PBE run on CoCuSi₂ (cobalt copper silicide) (No. 31), -2.25% biaxial strain in the (100) plane (remark: doubtful) finished: relative change in the (100) interplanar spacing = 2.804 %
PBE run on BCTSe (No. 40), -2.4% biaxial strain in the (100) plane (remark: doubtful) finished: relative change in the (100) interplanar spacing = 1.655 %